Simulation summary

At the HSE06 hybrid DFT level, La on Mo's site in free-standing monolayer 2H-MoS2 (remark: a further charge may be stable; a charge is only barely stable) shows a highest stable charge state of 1 e and a stable charge state, min. of -2 e.

According to HSE06 hybrid DFT, Sn substituting for Sc (SnSc) in ordered Sc₀.₁₂₅Al₀.₈₇₅N (space group Cm) (alloy with ordered site occupancies) (remark: this method missed its lab check) has a maximum stable charge state of 1 e and a lowest charge state that is stable of -1 e.

At the DD-RSH-CAM level, interstitial Cl in h-BN (space group P63/mmc) (remark: a lower state may be missing; this method missed its lab check) shows a maximum stable charge state of 1 e and a lowest charge state that is stable of -1 e.

At the DD-RSH-CAM level, F at an interstitial site (Fᵢ) in CuAu-ordered Ga₀.₅Al₀.₅As (alloy with ordered site occupancies) (remark: a lower state may be missing; this method missed its lab check) shows a maximum stable charge state of 1 e and a lowest charge state that is stable of -1 e.

At the r2SCAN with HSE06 band edges level, Mo on Si's site in 3C-SiC (space group F-43m) shows a maximum stable charge state of 2 e and a lowest charge state that is stable of 0.00 e.

According to r2SCAN with HSE06 band edges, Ge on Zr's site in ZrO2 (space group P42/nmc) (remark: a further charge may be stable) has a maximum stable charge state of 0.00 e and a lowest charge state that is stable of -2 e.

At the DD-RSH-CAM level, Ba substituting for Ga (BaGa) in monoclinic gallia (4i site, CN = 4 (O), mean d = 1.85 Å) (remark: a further charge may be stable; this method missed its lab check) shows a maximum stable charge state of 2 e and a lowest charge state that is stable of -1 e.

According to HSE06 hybrid DFT, Br substituting for S (BrS) in 2H-tungsten disulphide (space group P6₃/mmc) (remark: this method missed its lab check) has a maximum stable charge state of 1 e and a lowest charge state that is stable of 0.00 e.